formula, space group, system, functional, remark, result
Mo3Rh4, No. 71, -, DFT (r2SCAN), 56% if the elements aren't told apart, share of the equilibrium shape on its main form of face 33.2 %
Sc3As2Se, Immm, -, r2SCAN+rVV10, 98% if the elements aren't told apart, share of the equilibrium shape on its main form of face 64 %
YMo2Fe5Co5, No. 2, -, DFT (r2SCAN), 29% if the elements aren't told apart, share of the equilibrium shape on its main form of face 11 %
Cu3GaS4, No. 121, -, r2SCAN+rVV10, 74% if the elements aren't told apart, share of the equilibrium shape on its main form of face 53 %
Sc3SbTe2, No. 71, -, r2SCAN+rVV10, 94% if the elements aren't told apart, share of the equilibrium shape on its main form of face 60 %
CdZn2Se3, No. 9, -, r2SCAN+rVV10, -, share of the equilibrium shape on its main form of face 33 %; sphericity of the equilibrium shape 0.90
TaGeSi, No. 153, -, DFT (r2SCAN), 42% if the elements aren't told apart, share of the equilibrium shape on its main form of face 24.8 %
HfZrC2, P4/mmm, -, DFT (r2SCAN), 100% if the elements aren't told apart, share of the equilibrium shape on its main form of face 67 %
stannite Cu2ZnGeSe4, I-42m, -, DFT (r2SCAN), 38% if the elements aren't told apart, share of the equilibrium shape on its main form of face 33 %
SrCaLaBiO6, No. 7, -, r2SCAN+rVV10, -, share of the equilibrium shape on its main form of face 30 %
Sc4SnTe3, No. 139, -, r2SCAN+rVV10, 85% if the elements aren't told apart, share of the equilibrium shape on its main form of face 56 %
La5Bi2Sb2, No. 12, -, r2SCAN+rVV10, 62% if the elements aren't told apart, share of the equilibrium shape on its main form of face 32 %
Tm3As2S, No. 71, -, DFT (r2SCAN), 100% if the elements aren't told apart, share of the equilibrium shape on its main form of face 67 %
ordered Zr0.25Ti0.75N, No. 65, -, DFT (r2SCAN), 100% if the elements aren't told apart, share of the equilibrium shape on its main form of face 67 %
VFe6Ge, P4/mmm, -, DFT (r2SCAN), 40% if the elements aren't told apart, share of the equilibrium shape on its main form of face 21.4 %
ScHf5Si4, P4/m, -, DFT (r2SCAN), 30% if the elements aren't told apart, share of the equilibrium shape on its main form of face 18 %
In5SnSb3Te, No. 1, -, r2SCAN+rVV10, 38% if the elements aren't told apart, share of the equilibrium shape on its main form of face 15 %
Sc3Cd2In, No. 164, -, r2SCAN+rVV10, 62% if the elements aren't told apart, share of the equilibrium shape on its main form of face 36 %
Nb5W4, I4/mmm, -, DFT (r2SCAN), 67% if the elements aren't told apart, share of the equilibrium shape on its main form of face 40 %
V7Ga, I4/mmm, face: (0 0 1), DFT (PBEsol), 30% if the elements aren't told apart, share of the equilibrium shape on its main form of face 16 %
Nd5ErS8, No. 82, -, r2SCAN+rVV10, 71% if the elements aren't told apart, share of the equilibrium shape on its main form of face 25 %
Pm4HgSe3, No. 139, face: (0 0 1), DFT (PBEsol), 100% if the elements aren't told apart, share of the equilibrium shape on its main form of face 67 %
Sc3Sb2Se, No. 71, -, DFT (r2SCAN), 100% if the elements aren't told apart, share of the equilibrium shape on its main form of face 67 %
Zn3Te2Se, No. 9, -, r2SCAN+rVV10, -, share of the equilibrium shape on its main form of face 33 %; sphericity of the equilibrium shape 0.90
LiMg, No. 74, -, r2SCAN+rVV10, 28% if the elements aren't told apart, share of the equilibrium shape on its main form of face 23 %
Hg8Bi, No. 2, -, DFT (LDA), 55% if the elements aren't told apart, share of the equilibrium shape on its main form of face 30 %
Fe5Co4Ge, No. 12, -, DFT (r2SCAN), 48% if the elements aren't told apart, share of the equilibrium shape on its main form of face 20 %
Fe8Ni, No. 139, -, DFT (r2SCAN), 44% if the elements aren't told apart, share of the equilibrium shape on its main form of face 26 %
Pd4AuIn, No. 12, -, r2SCAN+rVV10, 62% if the elements aren't told apart, share of the equilibrium shape on its main form of face 35 %
Lu4GeSe3, I4/mmm, -, r2SCAN+rVV10, 89% if the elements aren't told apart, share of the equilibrium shape on its main form of face 59 %
Co4Ga3Ge, No. 146, -, DFT (r2SCAN), 43% if the elements aren't told apart, share of the equilibrium shape on its main form of face 24 %
Mg3TaIr4, No. 123, -, DFT (r2SCAN), 63% if the elements aren't told apart, share of the equilibrium shape on its main form of face 39 %